According to RPBE, off-center Cl on Ta's site in Ta2Si (I4/mcm) (remark: not checked against measurements) has a relative formation energy of Cl (most stable site = 0) under extreme Ta-rich conditions, at which a native defect forms at no energy cost of 2.64 eV, a relative formation energy of Cl (most stable site = 0) under extreme Si-rich conditions, at which a native defect forms at no energy cost of 0.00 eV and a formation energy relative to the most stable Cl site, at the midpoint of the chemical potential range of 0.00 eV. At the r2SCAN meta-GGA level, a Cl interstitial (Cl_{i}) in OsAl (Pm-3m, #221) (remark: not checked against measurements; may not be converged with the cell's size) shows a relative formation energy of Cl (most stable site = 0) under extreme Os-rich conditions, at which a native defect forms at no energy cost of 2.20 eV, a relative formation energy of Cl (most stable site = 0) under extreme Al-rich conditions, at which a native defect forms at no energy cost of 3.16 eV and a formation energy relative to the most stable Cl site, at the midpoint of the chemical potential range of 2.68 eV. According to RPBE, off-center substitutional Cl at the Li site in Al3Li (Pm-3m, #221) (remark: not checked against measurements) has a relative formation energy of Cl (most stable site = 0) under extreme Al-rich conditions, at which a native defect forms at no energy cost of 0.84 eV, a relative formation energy of Cl (most stable site = 0) under extreme Li-rich conditions, at which a native defect forms at no energy cost of 1.29 eV and a formation energy relative to the most stable Cl site, at the midpoint of the chemical potential range of 1.07 eV. At the r2SCAN meta-GGA level, a Cl interstitial (Cl_{i}) in Pt2Si (I4/mmm, #139) (remark: not checked against measurements; a host atom left its site as it relaxed; may depend on the cell's size) shows a relative formation energy of Cl (most stable site = 0) under extreme Pt-rich conditions, at which a native defect forms at no energy cost of 1.94 eV, a relative formation energy of Cl (most stable site = 0) under extreme Si-rich conditions, at which a native defect forms at no energy cost of 2.46 eV and a formation energy relative to the most stable Cl site, at the midpoint of the chemical potential range of 1.70 eV. According to r2SCAN meta-GGA, a Cl interstitial (Cl_{i}) in Al3Hf (I4/mmm, #139) (D0₂₂ phase) (remark: not checked against measurements; a host atom left its site as it relaxed; may not be converged with the cell's size) has a relative formation energy of Cl (most stable site = 0) under extreme Al-rich conditions, at which a native defect forms at no energy cost of 1.57 eV, a relative formation energy of Cl (most stable site = 0) under extreme Hf-rich conditions, at which a native defect forms at no energy cost of 1.91 eV and a formation energy relative to the most stable Cl site, at the midpoint of the chemical potential range of 1.50 eV. At the r2SCAN meta-GGA level, a Cl interstitial (Cl_{i}) in Ni2Al3 (P-3m1, #164) (remark: not checked against measurements; a host atom left its site as it relaxed) shows a relative formation energy of Cl (most stable site = 0) under extreme Ni-rich conditions, at which a native defect forms at no energy cost of 0.13 eV, a relative formation energy of Cl (most stable site = 0) under extreme Al-rich conditions, at which a native defect forms at no energy cost of 1.11 eV and a formation energy relative to the most stable Cl site, at the midpoint of the chemical potential range of 0.62 eV. At the r2SCAN meta-GGA level, off-center substitutional Cl at the Si site in CaSi (Cmcm, #63) (remark: not checked against measurements) shows a relative formation energy of Cl (most stable site = 0) under extreme Ca-rich conditions, at which a native defect forms at no energy cost of 0.00 eV, a relative formation energy of Cl (most stable site = 0) under extreme Si-rich conditions, at which a native defect forms at no energy cost of 0.77 eV and a formation energy relative to the most stable Cl site, at the midpoint of the chemical potential range of 0.00 eV. At the GGA-PBEsol level, Cl replacing La (ClLa) in Al2La (Fd-3m, #227) (remark: not checked against measurements) shows a relative formation energy of Cl (most stable site = 0) under extreme Al-rich conditions, at which a native defect forms at no energy cost of 0.00 eV, a relative formation energy of Cl (most stable site = 0) under extreme La-rich conditions, at which a native defect forms at no energy cost of 1.58 eV and a formation energy relative to the most stable Cl site, at the midpoint of the chemical potential range of 0.00 eV. At the GGA-PBEsol level, Cl on Al's site in Al3Ti (I4/mmm) (the 2b Al site, D022 structure) (remark: not checked against measurements) shows a relative formation energy of Cl (most stable site = 0) under extreme Al-rich conditions, at which a native defect forms at no energy cost of 0.41 eV, a relative formation energy of Cl (most stable site = 0) under extreme Ti-rich conditions, at which a native defect forms at no energy cost of 0.00 eV and a formation energy relative to the most stable Cl site, at the midpoint of the chemical potential range of 0.00 eV. According to GGA-PBEsol, Cl replacing Ni (ClNi) in Ni5Al3 (Cmmm, #65) (Ni 2a site, a < b) (remark: not checked against measurements) has a relative formation energy of Cl (most stable site = 0) under extreme Ni-rich conditions, at which a native defect forms at no energy cost of 0.75 eV, a relative formation energy of Cl (most stable site = 0) under extreme Al-rich conditions, at which a native defect forms at no energy cost of 0.20 eV and a formation energy relative to the most stable Cl site, at the midpoint of the chemical potential range of 0.29 eV. At the GGA-PBEsol level, off-center substitutional Cl at the W site in W5Si3 (I4/mcm, #140) (Wyckoff position 16k, occupied by W) (remark: not checked against measurements) shows a relative formation energy of Cl (most stable site = 0) under extreme W-rich conditions, at which a native defect forms at no energy cost of 0.27 eV, a relative formation energy of Cl (most stable site = 0) under extreme Si-rich conditions, at which a native defect forms at no energy cost of 0.00 eV and a formation energy relative to the most stable Cl site, at the midpoint of the chemical potential range of 0.00 eV. At the RPBE level, Cl replacing Si (ClSi) in Mo5Si3 (I4/mcm, #140) (silicon site, Wyckoff 4a) (remark: not checked against measurements) shows a relative formation energy of Cl (most stable site = 0) under extreme Mo-rich conditions, at which a native defect forms at no energy cost of 0.74 eV, a relative formation energy of Cl (most stable site = 0) under extreme Si-rich conditions, at which a native defect forms at no energy cost of 2.35 eV and a formation energy relative to the most stable Cl site, at the midpoint of the chemical potential range of 1.06 eV. According to GGA-PBEsol, Cl at the Al position in Ru2Al3 (I4/mmm) (Wyckoff position 4e (Al)) (remark: not checked against measurements) has a relative formation energy of Cl (most stable site = 0) under extreme Ru-rich conditions, at which a native defect forms at no energy cost of 0.00 eV, a relative formation energy of Cl (most stable site = 0) under extreme Al-rich conditions, at which a native defect forms at no energy cost of 0.15 eV and a formation energy relative to the most stable Cl site, at the midpoint of the chemical potential range of 0.00 eV. According to RPBE, off-center substitutional Cl at the Au site in AuAl (P21/m, #11) (Au 2e site, nearest neighbor Al at 2.59 Å, β = 92°) (remark: not checked against measurements) has a relative formation energy of Cl (most stable site = 0) under extreme Au-rich conditions, at which a native defect forms at no energy cost of 0.15 eV, a relative formation energy of Cl (most stable site = 0) under extreme Al-rich conditions, at which a native defect forms at no energy cost of 0.15 eV and a formation energy relative to the most stable Cl site, at the midpoint of the chemical potential range of 0.15 eV. According to RPBE, Cl on Si's site in PtSi (Pnma) (remark: not checked against measurements; the crystal distorts easily, so it may depend on the cell) has a relative formation energy of Cl (most stable site = 0) under extreme Pt-rich conditions, at which a native defect forms at no energy cost of 0.00 eV, a relative formation energy of Cl (most stable site = 0) under extreme Si-rich conditions, at which a native defect forms at no energy cost of 0.23 eV and a formation energy relative to the most stable Cl site, at the midpoint of the chemical potential range of 0.00 eV. At the RPBE level, a Cl interstitial (Cl_{i}) in ZrSi2 (Cmcm, #63) (remark: not checked against measurements; a host atom left its site as it relaxed) shows a relative formation energy of Cl (most stable site = 0) under extreme Zr-rich conditions, at which a native defect forms at no energy cost of 3.37 eV, a relative formation energy of Cl (most stable site = 0) under extreme Si-rich conditions, at which a native defect forms at no energy cost of 1.90 eV and a formation energy relative to the most stable Cl site, at the midpoint of the chemical potential range of 2.64 eV.